Calculations on Si occupying one C site near the interface between (11̄00)-oriented 4H-SiC and its SiO₂ overlayer (2.1 Å into the 4H-SiC from interface 2, at a site bonded to 4 Si, Fermi level at the VBM of 4H-SiC, against Si and graphite) with HISS (remark: one site in one model; includes a wider rearrangement of the stack; its rebonding leaves an atom further out short of a bond; not converged with the cell's size; not checked against measurements) yield a formation energy (charge +4) of 1.86 eV.
Calculations on Hf(CH₃O)₃F + HF → Hf(CH₃O)₂F₂ + CH₃OH (gas-phase protonolysis) with r²SCAN-D4//ωB97X-D3(BJ) (remark: the same calculation in ωB97M-V missed its lab check on transition metals' reaction enthalpies) yield a reaction enthalpy at 298 K of -46.6 kJ/mol.
With rev-vdW-DF2//r²SCAN+rVV10, we obtain for the reaction F(g) → F(surface) on F/Rh(111) with 16.1 F atoms nm⁻² adsorbed on the originally clean surface (surface unit cell of 0.75 nm²) (remark: r2SCAN+rVV10 missed its lab check; a rebuilt layer, which a real surface needn't reach; r2SCAN+rVV10's magnetism here may be an artefact) a mean reaction energy (from zero up to this coverage) of -3.36 eV.
Calculations on vanadium diffusing by the vacancy mechanism in NbAl₃ in I4/mmm (substituting for Al, as a complex with a vacant Al site) with RPBE on r²SCAN geometries (remark: the same calculation in r2SCAN missed its lab check; an upper bound) yield an activation energy of diffusion at a fixed vacancy concentration of 0.89 eV.
With HSE06 band edges on the r²SCAN+rVV10 line-up, we obtain for a slab of Pca2_1 Hf₀.₅Zr₀.₅O₂(111) in contact on both sides with the (111) surface of short-circuited rhodium electrodes (6 cation planes thick, ordered alloy, fcc Rh strained to fit the film, abrupt single-domain model, polarization counted from cubic fluorite, with 1/2 F added for each outermost cation at its top interface, polarized away from the top interface) (remark: this method missed its lab check) an electron barrier (interface that the polarization points away from) of 2.53 eV, an electron barrier (interface that the polarization points toward) of 2.62 eV, a hole barrier (interface that the polarization points away from) of 3.25 eV and a hole barrier (interface that the polarization points toward) of 3.16 eV.
With r2SCAN meta-GGA, we obtain for a Ga atom (with a share of the trapped electrons; neighbours O at 1.86, 1.89 and 1.95 Å; nearest metal Ga at 2.58 Å; 1.44 Å from the defect) at an O vacancy with one H 2.1 Å away (charge -1; as H on metal; the missing O was bonded to 2 Ga and 1 Zn; the metals nearest to the vacant site are Ga at 1.4 Å, Ga at 1.4 Å, Zn at 1.9 Å, Ga at 3.8 Å and In at 3.8 Å) in low-density amorphous structure of InGaZnO₄ at 5.24 grams per cubic centimetre (remark: such values missed their lab check; a learned potential made the glass; metals trap two of the electrons, and in HSE06 such forms are almost never as stable as charge +1) a quadrupole coupling C_Q of ⁷¹Ga of -16.3 MHz and a field-gradient asymmetry η of 0.62.
With HISS, we obtain for defect complex of an oxygen vacancy and an added sulfur atom near the a-SiO₂/a-InGaZnO₄ heterointerface (6.4 angstroms inside the InGaZnO₄ (amorphous) from interface 1) (remark: one site in one model; a nearby site is lower; a lower state of another sort isn't counted; a lower structure may be missing; the passivant doesn't stay bonded at the defect; includes a wider rearrangement of the stack; an unsure charge correction; not checked against measurements) a binding energy (positive if bound) relative to a free S atom (Fermi level at the VBM of amorphous InGaZnO4) of 12.99 eV and a binding energy (positive if bound) relative to a free S atom (Fermi level at mid-gap of amorphous InGaZnO4) of 5.88 eV.
Calculations on the reaction CH2CH* → C2H2* + H* on Al/Cu-terminated η2-CuAl(001) (axes b < c < a) with optB88-vdW//rev-vdW-DF2 (remark: not checked against measurements) yield a reaction energy (each species adsorbed separately) of 0.16 eV.
Calculations on an O atom (neighbours Ga at 1.84 Å (which has 5 O), Ga at 2.01 Å (6 O), In at 2.14 Å (5 O), In at 2.33 Å (5 O); 2.84 Å from the defect) at an O vacancy holding one H (charge +1; as H on metal; the missing O was bonded to 4 In; nearest metals In at 2.2 Å, In at 2.4 Å, In at 2.6 Å, In at 2.7 Å and Ga at 2.9 Å) in amorphous indium-gallium oxide (3:1 In:Ga) with HSE06 ΔSCF on r²SCAN geometries (remark: not checked against measurements; a learned potential made the glass; without the cell's charged background, about 0.2 eV higher per unit of positive charge) yield a core-level O 1s binding-energy shift (relative to its element's mean in the defect-free film) of 0.52 eV.
Calculations on an Al atom occupying a Sn lattice site (Al_Sn) in rutile SnO₂ with DD-RSH-CAM (remark: the carriers may be the host's own; a charge may not be stable; this method missed its lab check) yield a highest stable charge of 3 e.
Calculations on a free-standing rutile (P42/mnm) GeO₂(101) slab with 6 cation layers (2×1 slab, +2 O (as peroxide) per surface per 46 Å² cell) with r²SCAN+rVV10 (remark: not checked against measurements; rough) yield an energy of a triplet state above the singlet of 2.6 eV.
Calculations on a Si vacancy near the SiO₂ interface with fully relaxed (001)-oriented Si₀.₅Ge₀.₅ (0.8 Å into the Si0.5Ge0.5 from interface 2, at a site bonded to 1 Ge + 2 O + 1 Si, Fermi level at the VBM of Si0.5Ge0.5, against Si) with HISS (remark: one site in one model; includes a wider rearrangement of the stack; not checked against measurements) yield a formation energy (charge +2) of 3.40 eV and a formation energy (charge +1) of 3.11 eV.
With PBE0-D3(BJ)//ωB97X-D3(BJ), we obtain for the product complex (PC) for the abstraction WCl₆(g) + GeH₃(g) → WCl₅(g) + GeH₃Cl(g) (calculated as a doublet) (remark: not checked against measurements; strong spin-orbit coupling is left out) an enthalpy at 298 K relative to the separated reactants of -211.7 kJ/mol.
With DFT (PBEsol), we obtain for the band of the bend of SiH bonded to three Si (8 modes per cell) at the reacting site after the step SiCl4(g) → SiCl3* + Cl* (at two bonded surface atoms (bare Si and bare Si)) on (110)-oriented silicon with hydrogen surface termination outside the reaction site (1.3 nm² supercell) (remark: not checked against measurements; the product may have lower forms) an infrared intensity (per cell, field normal to the surface) of 3.7 km/mol.
Calculations on the aqueous cleavage of the Ge-O bond of GeF3-OSi(OH)3 (a cluster model of a silicate of Ge) by H2O2 (keeping its O-O bond) (3 further explicit waters, etchant at 1 mol/L, associative path) with ωB97M-V/SMD//B3LYP-D4 (remark: this method missed its lab check; counts from a minimum that may not be reached) yield a gas-phase electronic part of the Gibbs energy barrier at 25 °C of 75.0 kJ/mol, a continuum solvation part of the Gibbs energy barrier at 25 °C of -19.8 kJ/mol, a zero-point part of the Gibbs energy barrier at 25 °C of -8.3 kJ/mol, a thermal enthalpy part of the Gibbs energy barrier at 25 °C of -0.6 kJ/mol and an entropic (-TΔS) part of the Gibbs energy barrier at 25 °C of 0.5 kJ/mol.
With PBEsol on HSE06 geometries, we obtain for the Zn-Zn pair (Zn_Ga–Zn_Ga) in beta-Ga₂O₃ in C2/m (charge -1, spin 1/2, on the Ga site with 4 O at a mean 1.84 Å and the Ga site with 4 O at a mean 1.84 Å, about Cs symmetry, nucleus: Ga with 4 O at 1.83 to 1.86 Å, 3.28 Å from the atom with the most spin, mean of 2 alike) (remark: the isotropic part lacks core polarization) an isotropic ⁶⁹Ga hyperfine coupling a of -17.1 MHz and an axial ⁶⁹Ga hyperfine coupling b (A∥ = a + 2b) of 0.62 MHz.